Q: What does LDA give for rock salt Al0.67Sc0.33N with Mg on 2.08% of the cation sites and Hf on 2.08% of the cation sites (stress-free, one quasi-random Al30Sc16HfMgN48 cell) (remark: the same calculation in r2SCAN+rVV10 missed its lab check)?
A: The energy relative to the wurtzite phase is -4.8 meV per formula unit.

Task: estimate the r2SCAN+rVV10 result for rock salt GaN with Ge on 6.25% of the cation sites and compensating vacancies on 2.08% of the cation sites (stress-free, one quasi-random Ga44Ge3N48 cell) (remark: this method missed its lab check).
Answer: energy relative to the wurtzite phase 824.4 meV per formula unit